First-principles data

crystal & space group & system & theory & calculated largest gap near E$_F$ [eV] & calculated E$_{gap}$ (HOMO-LUMO) [eV] \\
\hline
Al$_5$InP$_6$ & C222, orthorhombic & neutral interstitial copper atom, 24-atom cell & DFT (PBEsol) & 1.255 & 0.000 \\